bare Ir(111), surface Ir atom (bonded to 9 Ir, and to O of the adsorbate; level with the adsorbate-free surface's top heavy atom) beside intact adsorbed MoOCl4, coverage 0.98 per nm² / PBEsol ΔSCF on r2SCAN+rVV10 geometries (remark: its lab check passed, but had no case like this; partly dissociated, with a bond stretched by over 18%; at best metastable, as a reacted form is lower) / Ir 4f7/2 core-level binding energy (CLBE, Fermi-level reference, aligned to one measured peak): 60.76 eV / XPS chemical shift of Ir 4f7/2 from the substrate component: -0.05 eV